Formula  System  Method  Remark  Isotropic ⁶⁷Zn hyperfine coupling [MHz]  Principal ⁶⁷Zn hyperfine value (smallest in size) [MHz]  Principal ⁶⁷Zn hyperfine value (middle in size) [MHz]  Principal ⁶⁷Zn hyperfine value (largest in size) [MHz]
a-In-Zn-O (cation ratio In:Zn = 1:1)  Zn atom (neighbours O at 1.87, 1.93 and 2.12 Å; nearest metal In at 2.90 Å; 2.32 Å from the defect) at an O vacancy holding one H (charge 0; as H on metal; the missing O was bonded to 2 In and 2 Zn; nearest metals In at 2.0 Å, Zn at 2.1 Å, In at 2.2 Å, Zn at 2.3 Å and Zn at 3.0 Å)  LAK on r²SCAN geometries  not checked against measurements; a learned potential made the glass; it may ionize in a larger cell; the isotropic part lacks core polarization; this form is never the stable one in HSE06  109  97.0  103  127